compound; symmetry; case; method; result; observed
CaCdGe; P4/nmm; -; r²SCAN; "lattice constant a 4.401 Å; lattice constant c 7.346 Å; density 5.254 g/cm³; mean distance to the nearest neighbour 2.925 Å; mean distance from Ge to its 9 nearest neighbours 3.022 Å"; -
BaSrCaFeO5; #44; P = 4 GPa; GGA-PBEsol; "lattice constant a 3.735 Å; lattice constant b 5.712 Å; lattice constant c 11.05 Å; density 5.645 g/cm³; mean distance to the nearest neighbour 2.092 Å; shortest distance from Ba to its first shell of neighbours 2.762 Å"; -
In3Sb2; P-3m1; -; r²SCAN; "lattice constant a 4.923 Å; lattice constant c 7.394 Å; density 6.290 g/cm³; mean distance to the nearest neighbour 3.054 Å"; -
ordered Ga0.25Al0.75N; #12; -3% biaxial strain parallel to (001); r²SCAN; "lattice constant a 9.293 Å; lattice constant b 2.801 Å; lattice constant c 5.079 Å; density 5.250 g/cm³; mean distance to the nearest neighbour 1.973 Å; shortest distance from N to its first shell of neighbours 1.959 Å"; -
CsRbK2S2; P4mm; -; r²SCAN; "lattice constant a 5.063 Å; lattice constant c 8.176 Å; density 2.858 g/cm³; mean distance to the nearest neighbour 3.205 Å; mean distance from K to its 4 nearest neighbours 3.142 Å"; -
BaAg2SiSe4; #23; -; r²SCAN; "lattice constant a 6.996 Å; lattice constant b 7.308 Å; lattice constant c 8.285 Å; density 5.465 g/cm³; mean distance to the nearest neighbour 2.501 Å"; BaAg2SiSe4 (tetragonal, I-42m): density = 5.631 g/cm³ (calculated from X-ray cell)
LiLaTiO4; P4/nmm; -; HSE; "lattice constant a 3.734 Å; lattice constant c 12.23 Å; density 5.019 g/cm³; mean distance to the nearest neighbour 2.023 Å"; a = 3.772, c = 12.083 Å (Ruddlesden-Popper type)
ordered Hg0.2Zn0.8S0.2Se0.8; #160; -; HSE; "lattice constant a 4.049 Å; lattice constant c 49.99 Å; density 5.684 g/cm³; mean distance to the nearest neighbour 2.453 Å; shortest distance from Se to its first shell of neighbours 2.457 Å; longest distance from Se to its first shell of neighbours 2.627 Å"; -
AuCuIn2O4; #187; P = 4 GPa; HSE; "lattice constant a 3.276 Å; lattice constant c 11.90 Å; density 8.318 g/cm³; mean distance to the nearest neighbour 1.986 Å; mean distance from the In site to its 6 nearest neighbours 2.162 Å"; -
Ba2ScO3F; #129; -2.4% strain applied along the [001] axis; HSE; "lattice constant a 4.160 Å; lattice constant c 13.37 Å; density 5.548 g/cm³; mean distance to the nearest neighbour 2.262 Å; shortest distance from O to its first shell of neighbours 1.977 Å; longest distance from O to its first shell of neighbours 2.098 Å"; -
ordered Sc0.5Ga0.5N; #166; -; GGA-PBEsol; "lattice constant a 3.106 Å; lattice constant c 14.76 Å; density 5.765 g/cm³; mean distance to the nearest neighbour 2.162 Å"; -